Computed values

Y3RhO6 [R-3, rhombohedral], evaluated at temperature T = 600 K by r²SCAN => Λ_median of heat-carrying phonons 38 nm, median group velocity of heat-carrying phonons 3.1 km/s, median τ of heat-carrying phonons 11 ps